compound  symmetry  case  functional  remark  result
Hf$_{5}$VRu$_{4}$  No. 123  -  PET-OMat-S (machine-learned potential)  not the ground state  lowest zone-center optical phonon frequency (negative if imaginary) 45.19 1/cm
Zr$_{2}$TiN$_{2}$  No. 12  -  r2SCAN meta-GGA  -  lattice constant a 10.17 angstrom; cell length b 4.684 angstrom; c 6.219 angstrom; ρ 6.348 g cm⁻³; average distance from each atom to its closest neighbor 2.119 angstrom; lattice angle β of the conventional cell 114.2 deg
Cd$_{2}$SnBr$_{6}$  No. 12  -  r²SCAN+D3(BJ)  -  effective mass of electrons 0.57 mₑ
(110)-oriented TiNbRu$_{2}$ surface  No. 123  8.6 Å thick film  GAM  doubtful  electronic DOS in a window of about ±0.2 eV centered on the Fermi energy 0.808 states/eV per atom
Ca$_{4}$AuAg$_{2}$  No. 166  Pt-for-Ag substitution, site fraction 1/8  DFT (PBEsol)  -  ΔE$_{sub}$ -1.40 eV
TaNbMo2Co10Al2  Imm2  -  r2SCAN meta-GGA  -  calculated band-gap energy 0.00 eV
Nb$_{4}$N$_{5}$  No. 87  Ag-for-Nb substitution, site fraction 1/16  r²SCAN+SOC  -  electronic DOS in a window of about ±0.4 eV centered on the Fermi energy 0.176 states/eV per atom
CaSnO$_{3}$  No. 148  Mn-for-Sn substitution, site fraction 1/6  r²SCAN+rVV10  -  M$_{tot}$ per cell 3 μB; largest on-site spin moment 2.706 μB
Au$_{4}$Al  No. 198  -  HSE06 hybrid DFT  doubtful: it includes the strain energy of another functional's geometry  formation enthalpy -0.23 eV/atom
NiBi4  P4/nbm  (100) surface, 9.7 Å film  HISS+SOC  -  calculated band-gap energy 0.00 eV
SrHgSn  No. 186  -  HSE06 hybrid DFT  doubtful: it includes the strain energy of another functional's geometry  formation enthalpy -0.61 eV/atom
orthorhombic perovskite NaOsO$_{3}$  -  -  MACE-MPA-0 (machine-learned potential)  -  lowest zone-center optical phonon frequency (negative if imaginary) 79.69 1/cm
Sc4IrPd3  P4/mmm  Ag substituting for Pd (14-fold site), 1 in 12  DFT (PBEsol)  doubtful  ΔE$_{sub}$ 1.30 eV
Ta$_{3}$Pd  No. 223  neutral vacant Ta site, 32-atom supercell, Pd-rich conditions  MACE-MPA-0 (machine-learned potential)  -  formation energy E$_{f}$ 2.28 eV
LaPd$_{4}$In$_{2}$  No. 139  -  DFT (PBEsol)  -  electronic DOS in a window of about ±0.2 eV centered on the Fermi energy 0.461 states/eV per atom; arithmetic mean of the Voigt and Reuss shear moduli 35.04 GPa; Young's modulus E in the Hill approximation 96.09 GPa; elastic constant C$_{11}$ 181.7 GPa; elastic constant C$_{12}$ 119.7 GPa; elastic constant C$_{13}$ 87.13 GPa
ZrTa$_{2}$  No. 194  W-for-Ta substitution (6-fold site), site fraction 1/24  r²SCAN+D3(BJ)  -  electronic DOS in a window of about ±0.4 eV centered on the Fermi energy 1.379 states/eV per atom